Simulation summary

Calculations on Li2CaGeSe4 (I-42m) (on the lattice of Li2PbGeSe4) with evGW@r2SCAN yield a theoretical direct band gap of 3.057 eV.